First-principles data

formula  symmetry  method  volume per atom [A^3/atom]
orthorhombic La2SbS5  Pbam  hybrid DFT (HSE06)  22.7
cubic BiMg2O4  Fd-3m  DFT (r2SCAN)  12.3
monoclinic Y5Se5S2  C2/m  r2SCAN+rVV10  24.7
orthorhombic Na2SrCl4  Cmc21  DFT (r2SCAN)  25.0
orthorhombic NaY2Te3  Immm  r2SCAN+rVV10  29.7
rhombohedral DyMg2Cr3S8  R-3m  DFT (r2SCAN)  20.2
orthorhombic CuHgTeI  Pna21  DFT (r2SCAN)  31.7
SrGeN  R-3m  r2SCAN+rVV10  20.6
rhombohedral In3GaO6  R-3  hybrid DFT (HSE06)  12.2
rhombohedral Bi3InS6  R3m  optB86b-vdW  25.2
trigonal CaMg2P2  P-3m1  r2SCAN+rVV10  21.3
rhombohedral Lu6WO12  R-3  hybrid DFT (HSE06)  12.9
Ag2BeSnSe4  I-4  hybrid DFT (HSE06)  24.6
tetragonal LaRhBi2  P4/nmm  r2SCAN+rVV10  26.5
tetragonal ZrTi2Ga4  I4/mmm  DFT (r2SCAN)  16.5
orthorhombic Tl2SnO3  Pnma  r2SCANh  17.4